{"formula": "biaxially strained (−1.5%) clean Si(001)-(2×1)", "case": "neutral Al atom on Si's site, 2.29 nm² slab cell", "xc": "rev-vdW-DF2//r²SCAN+rVV10", "remark": "r2SCAN+rVV10 missed its lab check; may include the trapping of the dopant's carrier", "layer-9-to-top-layer segregation energy, negative values favour segregation [eV]": -1.00, "energy change on moving the atom from the ninth to the third layer, between dimer rows [eV]": -0.29, "segregation energy from layer 9 to layer 4 (between dimer rows), negative if favorable [eV]": -0.19, "segregation energy to the 6th atomic layer from the 9th (negative = energetically favored) [eV]": -0.03}
{"formula": "ZnInGaO4", "sg": "R3m, no. 160", "case": "Mn on the Zn site (Mn_Zn), ordered cell, q = +1, 4 unpaired spins, no phonon-electron scattering, n_def = 1e20 cm⁻³, 300 K, BTE-RTA", "xc": "HSE06 (partly with r²SCAN force constants) + T-matrix and Boltzmann transport", "remark": "the same calculation in r2SCAN missed its lab check on dopants that give free carriers; the defect's scattering is probably a little low; leaves out scattering by the defect's spin or reorientation; the real, disordered material conducts heat much less well", "phonon frequency at 50% cumulative lattice thermal conductivity [THz]": 1.7, "phonon mean free path at 50% cumulative thermal conductivity [nm]": 180}
{"formula": "hexagonal La2O3", "sg": "P-3m1, no. 164", "case": "complex formed by Si on the La site and N on the O site (Si_La–N_O), charge 0, at a 4-fold site of O, C1 but nearly Cs symmetry, local vibrational mode: the 3rd highest of 5", "xc": "RPBE at r²SCAN's lattice", "remark": "its lab check passed, but had no case like this", "harmonic frequency ω [cm^-1]": 740}
{"formula": "B interstitial near the SiO2/Si3N4 interface", "case": "1.1 Å into the amorphous Si3N4 from interface 2, bonded to 1 N + 2 O at charge +3, bonded to 1 N + 1 O + 1 Si at charge -1", "xc": "hybrid DFT (HSE06)", "remark": "one site in one model; shallow levels aren't counted; includes a wider rearrangement of the stack; its rebonding leaves an atom further out short of a bond", "equilibrium charge state for E_F = E_VBM of a-Si3N4 [e]": 3, "q(E_F = E_CBM), a-Si3N4 [e]": -1}
{"formula": "amorphous In-Ga-O with In:Ga = 3:1", "case": "O atom (bonded to 2 In and 1 Ga; to 3 In and 1 Ga without the defect; 2.64 Å from the defect) at interstitial H (charge +1; as a hydroxyl; nearest metals In at 2.6 Å, In at 2.6 Å, In at 2.6 Å, In at 2.8 Å and In at 3.2 Å)", "xc": "DFT (r2SCAN)", "remark": "such values missed their lab check; a learned potential made the glass; includes a lasting rearrangement of the glass", "nuclear quadrupole coupling constant C_Q of ¹⁷O [MHz]": -3.83, "quadrupolar asymmetry": 0.10}
{"formula": "β-Ga2O3", "sg": "C2/m", "case": "Ag on Ga's site, charge +1, spin 1/2, on the Ga site with 6 O at a mean 2.00 Å, about C1 symmetry, nucleus: Ga with 6 O at 1.93 to 2.04 Å, 4.97 Å from the atom with the most spin", "xc": "hybrid DFT (HSE06)", "remark": "the isotropic part lacks core polarization", "⁶⁹Ga principal hyperfine coupling constant (smallest in magnitude) [MHz]": -20.3, "middle principal value of A(⁶⁹Ga) by magnitude [MHz]": -22.0, "⁶⁹Ga principal hyperfine coupling constant (largest in magnitude) [MHz]": -22.2}
{"formula": "In-Ga-Zn oxide (amorphous, 10:1:1 metal atomic ratio)", "case": "In atom (bonded to 4 O; to 5 O without the defect; 2.61 Å from the defect) at an O vacancy (charge 0; the missing O was bonded to 2 In and 1 Ga; nearest metals In at 1.7 Å, Ga at 1.8 Å, In at 2.6 Å, Zn at 3.7 Å and Ga at 3.8 Å)", "xc": "DFT (r2SCAN)", "remark": "not checked against measurements; a learned potential made the glass; with the core hole its sign may differ", "In 1s BE shift (initial state only) vs. mean In BE of the defect-free film [eV]": 0.41, "defect-induced initial-state shift in the In 1s binding energy of the same atom [eV]": 0.33}
{"formula": "zinc-blende GaSb", "sg": "F-43m", "case": "Pt on Ga's site", "xc": "hybrid DFT (HSE06)", "remark": "an unsure finite-size correction; spin-orbit coupling matters here, and is left out; less sure for a partly filled d or f shell", "(0/−) charge transition level above the VBM [eV]": 0.33, "(0/−) charge transition level below the CBM [eV]": 0.55}
{"formula": "amorphous In2O3", "case": "17 non-hydroxyl O atoms (those within 4 Å of the defect) at an O vacancy holding two H (charge +2; as one H on metal and a hydroxyl; the missing O was bonded to 3 In; nearest metals In at 2.2 Å, In at 2.3 Å, In at 2.4 Å, In at 3.2 Å and In at 3.2 Å)", "xc": "DFT (r2SCAN)", "remark": "not checked against measurements; a learned potential made the glass; without the cell's charged background, about 0.2 eV higher per unit of positive charge", "mean initial-state chemical shift in O 1s binding energy with respect to the same sites in the defect-free host [eV]": 0.21}
{"formula": "Cu(110) (clean surface)", "case": "Mo atom (in Cl4Mo; bonded to 4 Cl, and to 5 Cu of the surface) of the adsorbed product of the step MoCl5 → MoCl4* + Cl*, surface coverage 0.93 nm⁻²", "xc": "RPBE ΔSCF on r²SCAN+rVV10 geometries", "remark": "not checked against measurements; the product may have lower forms; about the mean of a spin-split line; less sure for a transition metal in a compound", "Mo 3d5/2 core-level shift vs. Mo bonded to 6 C in gaseous molybdenum hexacarbonyl (adsorbate-free surface work function added) [eV]": -2.39}
{"formula": "amorphous Ga-Zn-O with Ga:Zn = 1:1", "case": "O atom (bonded to 1 Ga and 3 Zn; 2.93 Å from the defect) at an O vacancy holding one H (charge +1; as H on metal; the missing O was bonded to 1 Ga and 3 Zn; nearest metals Ga at 1.9 Å, Zn at 2.1 Å, Zn at 2.7 Å, Ga at 2.8 Å and Zn at 3.1 Å)", "xc": "DFT (r2SCAN)", "remark": "such values missed their lab check; a learned potential made the glass", "nuclear quadrupole coupling constant C_Q of ¹⁷O [MHz]": 3.45, "quadrupolar asymmetry": 0.64}
{"formula": "Fe_3 on Si(111):CH3, one CH3 per outermost Si atom", "case": "before reaction with the surface", "xc": "DFT (PBEsol)", "remark": "the same calculation in r2SCAN+rVV10 missed its lab check; an atom lies within the surface; may include a change of the surface itself; the lowest form lies wholly beneath the top layer; the two forms lie at unlike depths, so it's no preference of shape; its magnetic state differs between methods; the flat form isn't level", "ΔE(upright or heaped − flat-lying) [eV]": 1.72}